Simulation summary

When the etch step (*Si)2(*SiH)Si(OCH3) + H2O(g) → (*Si)2Si(OCH3)(OH) + *SiH2 (H2O breaking the Si-Si dimer bond) on Si(100)-(2×1), with one H on each dimer atom (1.18 nm² cell) is calculated with r2SCAN+rVV10, the length of the new Si-O bond in the product is 1.65 Å and the length of the new Si-H bond in the product is 1.48 Å.

When the reaction O-SiPh(OMe)2* + H2O → O-SiPh(OH)(OMe)* + MeOH (co-reactant's ligand exchange; following O-H* + SiPh(OMe)3 → O-SiPh(OMe)2* + MeOH; the grafted Si is bonded to one O of the surface) on α-cristobalite SiO2(101) with 4.9 single silanols per nm² (1.63 nm² cell) is calculated with r2SCAN+rVV10, the length of the new Si-O bond in the product is 1.63 Å and the length of the new H-O bond in the product is 0.98 Å.